DFT results

Crystal	Space group	System	experiment	Theory	Remark	Result
magnetite (Fe3O4)	Fd-3m	at 15 GPa	Fe3O4 (inverse spinel, Fd-3m) at ambient pressure: highest zone-centre phonon 668 cm⁻¹ (A1g Raman mode, Raman spectroscopy)	DFT (PBEsol)	doubtful: the run may have ended in a false, metastable or unconverged electronic or spin state; without LO-TO splitting	top optical phonon 679 cm-1
orthorhombic LiCu3	Pmm2, No. 25	in the PdCu3 lattice	-	WC	-	density of states within about 0.2 eV of the Fermi level 0.314 states/eV per atom
monoclinic LuSc3Hf2C4	C2, No. 5	-	-	r2SCAN meta-GGA	-	volume 15.7 Å³/atom
alpha-Bi2O3	P21/c, No. 14	+0.8% isotropic strain within the (001) plane	unstrained Bi2O3 (β, tetragonal, P-421c): band gap 2.58 eV	r²SCAN+D4	-	computed smallest direct gap 2.992 eV
rhombohedral Ge2Sc2S2Te3	R3m, No. 160	-	-	HISS+SOC	-	computed band gap 0.98 eV
trigonal SrCa2As2	P-3m1, No. 164	-	-	PET-OMat-S+D3(BJ) (machine-learned potential)	-	elastic constant C44 33.44 GPa; Poisson's ratio (Hill average) 0.263; longitudinal speed of sound in a polycrystal 4.381 km/s; transverse speed of sound in a polycrystal 2.483 km/s; elastic Debye temperature 265.7 K
orthorhombic Mo2In3Sb	Fmm2, No. 42	-	-	DFT (PBEsol)	-	lowest optical phonon at the zone centre (negative if imaginary) 91.89 cm⁻¹
cubic HfFeIrZn	F-43m, No. 216	in the TiFeIrZn lattice	-	MS-B86bl	-	net moment 0.15 μB/atom
LaCo2SiAs	I4mm	-	-	r²SCAN+SOC	-	density of states within about 0.2 eV of the Fermi level 0.506 states/eV per atom; largest spin moment on one atom 0.905 μB; largest orbital moment on one atom, in size 0.034 μB
monoclinic Hg2Cd2Se3Te	Pm, No. 6	-	-	Stillinger-Weber (force field)	-	lowest optical phonon at the zone centre (negative if imaginary) 51.21 cm⁻¹
tetragonal K4OBrI	I4mm, No. 107	-	-	r²SCAN+D3(BJ)-ATM	-	volume 32.2 Å³/atom
triclinic Nb2O2IBr3	P1, No. 1	-	-	rVV10	-	volume 24.3 Å³/atom
BaLaIr	P3m1	-	-	r2SCAN meta-GGA	-	density 6.639 g/cm³; mean distance to the nearest neighbour 2.920 Å; lattice constant a 4.329 Å; lattice constant c 7.220 Å; mean distance from the Ba site to its 3 nearest neighbours 3.129 Å
Cd2HgZnS4	Cm	-	-	HSE06 hybrid DFT	without LO-TO splitting	top optical phonon 311 cm-1
trigonal HfSn2S6	P-31m, No. 162	-	-	rVV10	without LO-TO splitting	top optical phonon 314 cm-1
Zn4Te3Se	Cm	-	-	Stillinger-Weber (force field)	-	bulk modulus 44 GPa
rhombohedral CaRhF6	R-3, No. 148	-	-	N12	doubtful: it includes the strain energy of another functional's geometry	energy of formation -2.47 eV/atom
orthorhombic YHf2Ir2	Fmmm, No. 69	-	-	rMS-RPBEl	-	density of states within about 0.4 eV of the Fermi level 0.766 states/eV per atom
tetragonal Ca10CuAg	I4/mmm, No. 139	-2.4% isotropic strain within the (110) plane	-	PET-OMat-S (machine-learned potential)	-	volume 34.6 Å³/atom
monoclinic InAlO3	C2/m, No. 12	-	-	BEEF-vdW	-	hole mass (harmonic mean over directions) 2.638 m_e
MnAlSi	Pnma	-	-	HLE16	doubtful	mean electron mass 1.46 m_e
rhombohedral Cd2Zn3Se4Te	R3m, No. 160	-	-	SevenNet-0 (machine-learned potential)	-	shear modulus (Hill average) 15.95 GPa; Young's modulus (Hill average) 43.11 GPa; elastic constant C11 69.97 GPa; elastic constant C12 35.58 GPa; elastic constant C13 33.86 GPa; elastic constant C33 89.25 GPa
tetragonal PtAu2Zn3	P4/mmm, No. 123	-	-	PET-MAD-S 1.6 (machine-learned potential)	-	energy of formation -0.36 eV/atom
cubic TaMnFeSn	F-43m, No. 216	-	-	r2SCAN meta-GGA	-	hole mass (harmonic mean over directions) 0.521 m_e